Crystal & Case & Theory & Remark & log10 of the upper-bound first-order rate constant (s⁻¹) in the high-pressure limit at 200 °C & log10 of the upper-bound first-order rate constant (s⁻¹) in the high-pressure limit at 300 °C & log10 of the upper-bound first-order rate constant (s⁻¹) in the high-pressure limit at 400 °C \\
\hline
gas-phase reaction AlHCl2 → AlHCl + Cl & - & a collision-limit estimate on r2SCAN-D4//PBE0-D3(BJ) & not checked against measurements & -36.6 & -27.3 & -20.7 \\
gas-phase reaction Ba(acac)2 → Ba(acac) + acac & acac: acetylacetonato & a collision-limit estimate on ωB97M-V//PBE0-D3(BJ) & not checked against measurements & -33.1 & -23.8 & -17.2 \\
gas-phase reaction Ca(OtBu)2 → Ca(OtBu) + OtBu & - & a collision-limit estimate on ωB97M(2)//PBE0-D3(BJ) & not checked against measurements & -26.0 & -18.2 & -12.8 \\
the gas-phase reaction PdCp(allyl) → PdCp + allyl & - & a collision-limit estimate on ωB97M(2)//PBE0-D3(BJ) & not checked against measurements; a structure keeps a stray imaginary mode & -16.0 & -9.7 & -5.3 \\
gas-phase reaction TeMe(SMe) → TeMe + SMe & - & a collision-limit estimate on r2SCAN-D4//PBE0-D3(BJ) & not checked against measurements; spin-orbit coupling is treated only roughly & -5.1 & -1.2 & 1.6 \\
gas-phase reaction SnCl3(NHtBu) → SnCl3 + NHtBu & - & a collision-limit estimate on ωB97M-V//PBE0-D3(BJ) & not checked against measurements & -11.2 & -5.7 & -1.9 \\
the gas-phase reaction Si(NSi2H6)(OMe)3 → Si(OMe)3 + NSi2H6 & NSi2H6: disilylamido & a collision-limit estimate on ωB97M-V//PBE0-D3(BJ) & not checked against measurements & -37.3 & -27.3 & -20.2 \\
gas-phase reaction ZnClI → ZnI + Cl & - & a collision-limit estimate on ωB97M-V//PBE0-D3(BJ) & not checked against measurements & -29.9 & -21.8 & -16.0 \\